First-principles data

[PBEsol on r²SCAN+rVV10 geometries] substrate-free HfO2 film with a thickness of 8 cation layers, cut parallel to the (011) plane of the polar Pca21 crystal, P along c, 2 F⁻ adsorbed on the P+ surface and 2 F substituting for O on the P− surface per 37 Å² (remark: not checked against measurements; includes the effect of the field from its faces' net charge; it may have no barrier to the lower form; rough, as the bare film leaves this phase; only metastable): energy of reaction of HF with the clean slab to give surface charges and H2O, per charge pair (negative if downhill) = -1.416 eV